{"formula": "Co₄Pd₅PtNi₂", "sg": "P1", "case": "P1 ordering, 35% unlike pairs", "xc": "HISS", "remark": "doubtful: it includes the strain energy of another functional's geometry", "ΔE relative to the P1 ordered structure (40% unlike pairs) [meV/atom]": -3.830}